DFT results

Nb2Ru3In (P4/mmm); PET-OMAD-S (machine-learned potential) (remark: without LO-TO splitting); highest zone-center phonon: 230 cm⁻¹
V-Ni-Zn compound VNi$_2$Zn (P4/mmm); PET-OMat-S (machine-learned potential) (remark: without LO-TO splitting); highest zone-center phonon: 289 cm⁻¹
VRhNiZn (P4mm); GGA-PBEsol (remark: without LO-TO splitting); highest zone-center phonon: 284 cm⁻¹
Nb3TiC2Ge2 (P3m1); GGA-PBEsol (remark: without LO-TO splitting); highest zone-center phonon: 652 cm⁻¹
PdAu2Sn2Sb2 (C2/m); PET-OMat-S (machine-learned potential) (remark: without LO-TO splitting); highest zone-center phonon: 159 cm⁻¹
SrCa3Zn2 (P4mm); PET-MAD-S 1.6 (machine-learned potential) (remark: without LO-TO splitting); highest zone-center phonon: 167 cm⁻¹
Ta-W-Mo compound TaW$_2$Mo$_8$ (C2/m); EAM (force field) (remark: without LO-TO splitting); highest zone-center phonon: 261 cm⁻¹
Ti-Ta-Mo compound TiTaMo$_2$ (P4mm); PET-OMat-S (machine-learned potential) (remark: without LO-TO splitting); highest zone-center phonon: 263 cm⁻¹